First-principles data

Compound  Symmetry  Theory  Result
YTi4Co5  P4/mmm  r²SCAN  volume per atom 14.4 Å³ per atom
K3VO2(SO4)2  P21  r²SCAN  electron DOS mass mde 36 mₑ; Nc at room temperature 5.4e+21 cm^-3; E_CB2 − E_CB1 0.00 eV; hole DOS effective mass 28 mₑ; hole effective density of states (Nv) at room temperature 3.6e+21 cm^-3; energy offset between the first and second valence bands 0.00 eV
LaPdF6  P-1  r²SCAN  lanthanum electric field gradient (Vzz) 9.37 ×10²¹ V/m²; electric field gradient asymmetry η at the lanthanum nucleus 0.69; unsigned quadrupole coupling constant (QCC) of La 46.7 MHz; position of the highest-frequency peak in the lanthanum NQR spectrum 9.50 MHz
Cu2Ge(PO4)2(OH)2·4H2O  P21/c  r²SCAN  me* at 10° from the (100) plane normal 10 mₑ; electron effective mass me* at 10° from c 35 mₑ
SrCu2BS4  I-42m  HSE  calculated energy gap 0.00 eV
BaNiCuSi  P-6m2  r²SCAN  width of the photon-energy range with hyperbolic dispersion 0.09 eV; average imaginary part of the interband relative permittivity (800–2500 nm) 19
KAg3HfS4  P-43m  r²SCAN+rVV10  normalized first moment of the occupied S 3p projected density of states about the VBM -2.71 eV
LaMg2Ir2  I4/mmm  r²SCAN  density of states at the Fermi energy 0.40 per eV per atom
Mg3Au4Al  P4/mmm  r²SCAN  bare conduction-electron plasma energy Ep 8.24 eV; lowest bare plasma energy over all polarisations 7.97 eV; lowest plasmon excitation energy 15.05 eV; Q_LSP (−ε′/ε″) at 633 nm 1.6; absorptance averaged over the solar spectrum in the opaque limit 17 %; daylight transmission at 10 nm thickness 19 %
ZnZr4S8  R-3m  r²SCAN  density of states at the Fermi energy 0.46 per eV per atom
Ca3Mg4Rh4  Immm  r²SCAN  mean Bader atomic volume of calcium 14.3 Å^3; mean Bader atomic volume of magnesium 7.3 Å^3; mean Bader atomic volume of rhodium 38.1 Å^3
beta-NaTiO(PO4)  -  r²SCAN  hole effective mass along the c axis 7.8 mₑ; hole effective mass along a 12 mₑ; mh* along b 38 mₑ